First-principles data

molybdenum (Im-3m, no. 229), under a constant hydrostatic tension of 2 GPa, in tension along [111], other stresses relaxed, stress and strain counted from the hydrostatic state / DFT-r2SCAN (remark: past the first instability in r2SCAN) / frequency of the softest non-translational phonon mode in a small supercell under 22.5% tensile strain (negative values denote imaginary modes): -0.92 THz